GGA-PBEsol run on B diffusion along the bcc W Σ5[001](310) STGB (remark: the same calculation in r2SCAN missed its lab check) finished: interstitial B migration energy along [001] = 2.80 eV, interstitial B migration energy along [1-30] = 2.80 eV